Computed values

| formula | case | functional | remark | core-level Ti 2p3/2 binding energy (from the Fermi level, calibrated to one measured line) [eV] |
|---|---|---|---|---|
| TiSi₂(001) (Strukturbericht C54, clean surface) | surface Ti atom (bonded to 8 Si, and to O of the adsorbate; 0.1 Å above the adsorbate-free surface's top heavy atom) beside reacted W(CO)6 (split into C6O5W (on Si and Ti) and O (on Si and Ti)), coverage = 0.64/nm2 | RPBE ΔSCF on r²SCAN+rVV10 geometries | its lab check passed, but had no case like this; the thin slab distorts; the surface is metastable, as it has a lower form; its calibration, in a metal, may not carry over; other products may be lower | 453.94 |